DFT results

CsScHgF6 (P312) was studied in DFT (LDA) (remark: doubtful: it includes the strain energy of another functional's geometry), where its formation energy from the elements equals -3.01 eV atom⁻¹.
Within DFT-r2SCAN, Re substituting for Mn in V3CrMn (C2/c) (1 in 6) is found to have an a-axis lattice constant of 4.114 Å, a unit cell dimension b of 14.60 Å, a unit-cell edge length c of 4.093 Å, a ⟨dNN⟩ (dopant site, 8-fold coordination) of 2.540 Å and a lattice volume change on a per-atom basis of 1.377 %.
Within DFT-PBEsol, a neutral C-on-Si antisite defect (C_Si) (4-fold site) in Si8C7Ge (#216) (supercell size: 64 atoms) is found to have a computed HOMO-LUMO gap of 0.000 eV.
A neutral Au-on-Sn antisite defect (Au_Sn) in U3Au3Sn4 (#220) (40-atom supercell, elemental reference states) was studied in MACE-MPA-0 (machine-learned potential) (remark: not the ground state), where its E_f equals 0.38 eV.
A neutral Nb-on-Mo antisite defect (Nb_Mo) (site 1 of 5) in Nb3Mo5CN7 (#6) (supercell size: 32 atoms) was studied in DFT-r2SCAN, where its DOS near EF (about ±0.4 eV) equals 0.277 states/eV per atom.
Within PBEsol+DMFT, MoWTe4 (Pmn21) is found to have a largest persistent d-electron local moment in the paramagnet of 0.033 μB, a largest unscreened (instantaneous) d-shell local moment of 1.737 μB and a quasiparticle mass enhancement 1/Z of 1.028.
The (100) face of SrScIn (#129) (film thickness 4.9 Å) was studied in r²SCAN+SOC, where its ionization energy equals 2.49 eV.
Within DFT (LDA), Nb substituting for V in VSe (Cmcm) (1 in 16) (remark: doubtful: it includes the strain energy of another functional's geometry) is found to have a ΔE_sub of 0.21 eV.
The (010) face of Sc7Rh2Se2 (#44) (film thickness 7.0 Å) was studied in DFT-r2SCAN, where its surface energy σ equals 1.88 J/m².
The (100) face of Lu2Ni2In (#127) (film thickness 3.6 Å) was studied in optPBE-vdW (remark: doubtful), where its vacuum work function equals 3.17 eV.
The (110) face of Ta2SnO6 (#12) (film thickness 7.1 Å) was studied in DFT-HSE06, where its ionization energy equals 6.35 eV.
Within TM, a neutral Pt vacancy (site 1 of 4) in Nb2Pt9Au (P4/mmm) (24-atom cell, from the pure elements) (remark: doubtful: it includes the strain energy of another functional's geometry) is found to have an E_f of 1.68 eV.
A (100) film of Sr2CoPtO6 (about 8 Å thick, with Se for the outermost O) was studied in DFT-HSE06, where its DOS near EF (about ±0.2 eV) equals 0.185 states/eV per atom, its spin polarization ratio near the Fermi energy equals 99.84 % and its highest spin moment of any atom equals 2.879 μB.
Within HISS, the (100) surface of GaAlAsSb (Pmm2) (6.3 Å film) is found to have an ionization energy of 5.30 eV.
Within HISS, Ti7WSn2C4P2 (#39) (far configuration) is found to have a DOS near EF (about ±0.4 eV) of 0.318 states/eV per atom.
Within DFT-PBEsol, the (110) surface of Ba2Ir3O8 (C2/m) (5.6 Å film) is found to have a vacuum work function of 3.29 eV.